When Rh2 Y1 Zn3 (Pma2) (element: Y) is calculated with r2SCAN, harmonic, the 1D u_rms(Y) at 298 K (r2SCAN) is 0.118 Å.